Simulation summary

| crystal | symmetry | method | result |
|---|---|---|---|
| Al₃BAs₄ | Cm | r2SCAN meta-GGA | mean shortest distance from As to any other atom 2.220 Å |
| Rb₈Pt₂As₃P | Cm | r2SCAN meta-GGA | mean shortest distance from As to any other atom 2.346 Å; mean shortest distance from P to any other atom 2.220 Å |
| Ba₃In₂As₂P₂ | Cm | r2SCAN meta-GGA | mean shortest distance from As to any other atom 2.679 Å; mean shortest distance from P to any other atom 2.583 Å |
| Mo₂As₃P | P1 | r2SCAN meta-GGA | mean shortest distance from As to any other atom 2.353 Å |
| In₄Al₂B₂SbAs₇ | Cm | r2SCAN meta-GGA | mean shortest distance from As to any other atom 2.263 Å; mean shortest distance from Sb to any other atom 2.303 Å |
| Ga₂Al₃BSb₅As | Cm | r2SCAN meta-GGA | mean shortest distance from As to any other atom 2.138 Å; mean shortest distance from Sb to any other atom 2.526 Å |